Simulation summary

According to r2SCAN+rVV10+SOC, a (11-20) slab of BaMgCu2 (P63/mmc, no. 194) (film 9.0 angstroms in thickness) (remark: doubtful: it includes the strain energy of another functional's geometry) has a surface energy σ of 0.80 J m-2.
At the LDA level, the (100) surface of SrAgTeF (P4/nmm) (6.4 Å film) (remark: doubtful: it includes the strain energy of another functional's geometry) shows a surface energy σ of 0.76 J m-2.
According to PET-OMat-S (machine-learned potential), a (10-11) slab of Cu3Si2 (R-3m, no. 166) (film 6.9 angstroms in thickness) has a surface energy σ of 1.10 J m-2.
At the SevenNet-0 (machine-learned potential) level, a (1 0 0) slab of Sr3PdP4 (Immm, no. 71) (film 11.5 angstroms in thickness) shows a surface energy σ of 0.75 J m-2.
According to HSE06, a (10-10) slab of SrAu2AgZn2 (P-3m1, no. 164) (film 7.7 angstroms in thickness) (remark: doubtful: it includes the strain energy of another functional's geometry) has a surface energy σ of 0.95 J m-2.
According to r2SCAN, the (110) surface of CoPtNi2Al4 (P4mm) (10.2 Å film) has a surface energy σ of 1.70 J m-2.
According to r2SCAN, a (1 0 0) slab of copper indium ditelluride (Pmn21, no. 31) (film 8.8 angstroms in thickness) has a surface energy σ of 0.30 J m-2.
According to HSE06, the (100) surface of AcOCl (P4/nmm) (8.4 Å film) has a surface energy σ of 0.66 J m-2.
According to r2SCAN, a (1 1 0) slab of PdCu2Al (F-43m, no. 216) (film 8.3 angstroms in thickness) has a surface energy σ of 1.52 J m-2.
At the PET-OMat-S (machine-learned potential) level, the (101) surface of BaLa4 (I4/mmm) (11.0 Å film) shows a surface energy σ of 0.55 J m-2.
At the HSE06 level, a (1 0 0) slab of TiTa2W2Mo4 (C2/m, no. 12) (film 12.8 angstroms in thickness) (remark: doubtful: it includes the strain energy of another functional's geometry) shows a surface energy σ of 3.40 J m-2.
According to HSE06, a (11-20) slab of YTlGeBr6 (P312, no. 149) (film 7.2 angstroms in thickness) has a surface energy σ of 0.11 J m-2.
At the HSE06 level, a (11-20) slab of KCd2Zn2As3 (R-3m, no. 166) (film 10.5 angstroms in thickness) shows a surface energy σ of 0.44 J m-2.
According to r2SCAN+SOC, the (010) surface of BaMgF4 (Cmc21) (21.9 Å film) (remark: doubtful: it includes the strain energy of another functional's geometry) has a surface energy σ of 0.37 J m-2.
At the HSE12 level, a (0 1 0) slab of HfPd6Zn5 (Cmmm, no. 65) (film 18.1 angstroms in thickness) (remark: doubtful: it includes the strain energy of another functional's geometry) shows a surface energy σ of 1.42 J m-2.
According to r2SCAN, a (1 0 1) slab of Au4Cu (I4/mmm, no. 139) (film 5.7 angstroms in thickness) has a surface energy σ of 0.88 J m-2. In the lab, Cu0.2Au0.8 (alloy) shows a mean surface energy of 1.14 J/m² (1123 K).
At the LDA level, a (10-10) slab of Ag5Cu4 (P31m, no. 157) (film 8.3 angstroms in thickness) (remark: doubtful: it includes the strain energy of another functional's geometry) shows a surface energy σ of 1.42 J m-2.
According to HSE06, the (11-20) surface of TiNb2N3 (P-6m2) (4.4 Å film) (remark: doubtful: it includes the strain energy of another functional's geometry) has a surface energy σ of 3.03 J m-2.
According to HSE06, the (001) surface of VCuAl (P4/nmm) (8.4 Å film) (remark: doubtful: it includes the strain energy of another functional's geometry) has a surface energy σ of 1.65 J m-2.
At the optB88-vdW level, a (11-20) slab of TaMo3C2N2 (P-6m2, no. 187) (film 4.3 angstroms in thickness) (remark: doubtful: it includes the strain energy of another functional's geometry) shows a surface energy σ of 3.20 J m-2.
At the HSE06 level, a (1 1 0) slab of Ru2RhAl3 (P4/mmm, no. 123) (film 8.4 angstroms in thickness) (remark: doubtful: it includes the strain energy of another functional's geometry) shows a surface energy σ of 2.46 J m-2.
According to optB88-vdW, the (001) surface of TiPd2 (I4/mmm) (12.9 Å film) (remark: doubtful: it includes the strain energy of another functional's geometry) has a surface energy σ of 1.83 J m-2.
At the optB88-vdW level, the (10-10) surface of BaCa3Pd (P63/mmc) (7.0 Å film) (remark: doubtful: it includes the strain energy of another functional's geometry) shows a surface energy σ of 0.43 J m-2.
At the MACE-MPA-0 (machine-learned potential) level, a (1 0 0) slab of BaCu2P2 (P4/nmm, no. 129) (film 6.3 angstroms in thickness) shows a surface energy σ of 0.61 J m-2.
According to PBEsol, a (0 0 1) slab of CsAuSe3 (C2/c, no. 15) (film 10.6 angstroms in thickness) has a surface energy σ of 0.13 J m-2.
According to mBEEF, the (110) surface of Ta5Cr (C2/m) (9.1 Å film) (remark: doubtful: it includes the strain energy of another functional's geometry) has a surface energy σ of 2.69 J m-2.
According to PBEsol, a (10-10) slab of Y3PTe2 (P-3m1, no. 164) (film 7.1 angstroms in thickness) has a surface energy σ of 1.18 J m-2.
According to PET-OMat-S (machine-learned potential), a (1 0 0) slab of In4AlSb5 (I-4m2, no. 119) (film 9.1 angstroms in thickness) has a surface energy σ of 0.38 J m-2.
According to PBEsol+D3, the (001) surface of GaP (P42/mnm) (3.8 Å film) (remark: doubtful: it includes the strain energy of another functional's geometry) has a surface energy σ of 0.88 J m-2. Measurements on GaP (F-43m) find a surface energy of 0.94 J/m² ((110) face, fracture energy, fracture experiments).
At the PBEsol level, the (10-11) surface of Mn3Ge (P63/mmc) (6.0 Å film) (remark: doubtful) shows a surface energy σ of 2.43 J m-2.
According to optB88-vdW, a (10-10) slab of Ca3ZnAl3Ge2 (P-62m, no. 189) (film 12.1 angstroms in thickness) has a surface energy σ of 0.96 J m-2.
At the HISS+SOC level, a (0001) slab of Nb4W3 (R-3m, no. 166) (film 19.4 angstroms in thickness) (remark: doubtful: it includes the strain energy of another functional's geometry) shows a surface energy σ of 3.64 J m-2.